First-principles data

compound & space group & system & theory & remark & result \\
\hline
CaIrRuGe2 & I-4m2 & - & r²SCAN & - & mass density 8.837 g/cc; mean nearest-neighbour (NN) spacing 2.598 Å; unit-cell edge length a 4.216 Å; c 10.12 Å; mean distance between the iridium site and the 4 closest atoms 2.433 Å \\
Cr3Al & Fm-3m & - & PBEsol & doubtful & lowest zone-centre optic mode frequency (negative when imaginary) 201.2 1/cm \\
ScSi2TaO8 & I-4m2 & - & evGW0@PBEsol & - & theoretical Eg (direct) 6.352 eV \\
ZrTa3C4 & Pm-3m & - & WC & - & formation energy -0.8 eV atom⁻¹ \\
RbOsF6 & R-3m & - & LDA & - & net magnetization 0.4 μB per atom \\
In2Ga5P7 & R3m & - & r²SCAN & - & mh* (harmonic average over directions) 0.279 m₀ \\
KTlCu2Cl4 & I222 & - & r²SCAN & - & unit-cell edge length a 7.461 Å; b-axis lattice constant 7.463 Å; c 7.665 Å; mass density 3.987 g/cc; mean nearest-neighbour (NN) spacing 2.385 Å; mean nearest-neighbor distance dNN(Cl) 2.123 Å \\
Sn6Si3Ge & R3m & [11-20] axis strained by +1%, remaining dimensions unchanged & r²SCAN & - & E_strained − E_unstrained 0.845 meV per atom; uniaxial stress (tension positive) 0.974 GPa \\